Formula & Symmetry & Functional & Result \\
\hline
F6OsPb & P-1 & r²SCAN & mean Bader basin volume (Pb) 21.8 Å³; mean Bader basin volume (Os) 12.1 Å³; mean Bader basin volume (F) 15.1 Å³ \\
SnZn5Zr6 & Immm & r²SCAN & mean Bader basin volume (Zr) 17.0 Å³; mean Bader basin volume (Zn) 19.7 Å³; mean Bader basin volume (Sn) 26.9 Å³ \\
ClCsMn2O7V2 & Pma2 & r2SCAN+U & mean Bader basin volume (Cs) 38.0 Å³; mean Bader basin volume (Mn) 10.6 Å³; mean Bader basin volume (V) 7.7 Å³; mean Bader basin volume (O) 16.8 Å³; mean Bader basin volume (Cl) 27.4 Å³ \\
Ir3Y2Zr & P63/mmc & r²SCAN & mean Bader basin volume (Y) 14.9 Å³; mean Bader basin volume (Zr) 13.8 Å³; mean Bader basin volume (Ir) 24.3 Å³ \\
Al2Te3 & Cc & r2SCAN+rVV10 & mean Bader basin volume (Al) 8.7 Å³; mean Bader basin volume (Te) 47.1 Å³ \\
CaSe2Te & P4/mmm & r2SCAN+rVV10 & mean Bader basin volume (Ca) 14.2 Å³; mean Bader basin volume (Te) 28.9 Å³; mean Bader basin volume (Se) 31.8 Å³ \\
Ir2MnRh & I4/mmm & r²SCAN & mean Bader basin volume (Mn) 9.3 Å³; mean Bader basin volume (Rh) 13.9 Å³; mean Bader basin volume (Ir) 16.1 Å³ \\
K2Pt & Fm-3m & r²SCAN & mean Bader basin volume (K) 24.3 Å³; mean Bader basin volume (Pt) 55.3 Å³ \\
H10Mn3N4O2S8Sb4 & P-1 & r2SCAN+rVV10 & mean Bader basin volume (Mn) 11.1 Å³; mean Bader basin volume (Sb) 24.4 Å³; mean Bader basin volume (O) 14.6 Å³; mean Bader basin volume (N) 11.6 Å³; mean Bader basin volume (H) 3.1 Å³; mean Bader basin volume (S) 27.6 Å³ \\
NiCmO3 & Pnma & r2SCAN+U & mean Bader basin volume (Ni) 7.4 Å³; mean Bader basin volume (Cm) 15.7 Å³; mean Bader basin volume (O) 10.9 Å³ \\
CaGaPd2 & R-3m & r²SCAN & mean Bader basin volume (Ca) 14.2 Å³; mean Bader basin volume (Pd) 23.8 Å³; mean Bader basin volume (Ga) 17.7 Å³ \\
Au8Mn4Pd3 & P4/mmm & r²SCAN & mean Bader basin volume (Mn) 11.5 Å³; mean Bader basin volume (Pd) 16.4 Å³; mean Bader basin volume (Au) 19.9 Å³ \\